Calculated properties

compound; space group; case; functional; remark; indium-115 isotropic HFC constant [MHz]; ¹¹⁵In anisotropic HF coupling A_aniso (A∥ = A_iso + 2A_aniso) [MHz]
bixbyite indium sesquioxide; Ia-3; zinc on the indium site paired with silicon on the indium site, charge +1, spin 1/2, on the In site with 6 O at a mean 2.19 Å and the In site with 6 O at a mean 2.19 Å, about C1 symmetry, nucleus: In with 6 O at 2.14 to 2.41 Å, 2.19 Å from the atom with the most spin; r2SCAN on HSE06 geometries; "a lower, rearranged state exists; the isotropic part lacks core polarization"; -93.2; 0.94